First-principles data

At the PET-OMAD-S (machine-learned potential) level, ZrCuSiAs (space group P4/nmm, No. 129) (-1% (001) biaxial strain) shows an E$_{strained}$ − E$_{unstrained}$ of 2.257 meV atom⁻¹ and an avg. in-plane stress (+ = tension) of -2.344 GPa.

According to PET-OMat-S (machine-learned potential), Cs3TaO8 (space group I-42m) (+3% biaxial strain in the (110) plane, other dimensions held) has an E$_{strained}$ − E$_{unstrained}$ of 5.535 meV atom⁻¹ and an avg. in-plane stress (+ = tension) of 1.312 GPa.

At the PBE+D3(BJ) level, IrPtO$_{4}$ (space group P$\bar{3}$m1, No. 164) (-1.6% (0001) biaxial strain) (remark: doubtful) shows an E$_{strained}$ − E$_{unstrained}$ of 8.512 meV atom⁻¹.

According to Tersoff (force field), 4H-Ge (space group P6$_{3}$/mmc, No. 194) (+0.75% (0001) biaxial strain) has an E$_{strained}$ − E$_{unstrained}$ of 1.455 meV atom⁻¹ and an avg. in-plane stress (+ = tension) of 1.352 GPa.